r2SCAN run on hexagonal lanthanum oxide [P-3m1, No. 164], Al substituting for La neighboring F substituting for O (Al_La–F_O), charge +1, at a 6-fold site of O, Cs symmetry, local vibrational mode: the 3rd highest of 4, mostly of atoms other than the defect's Al and F (remark: its lab check passed, but had no case like this) finished: harmonic isotopic shift on replacing ¹⁶O with ¹⁸O at a site 1.81 Å from the defect's Al = -12.5 cm^-1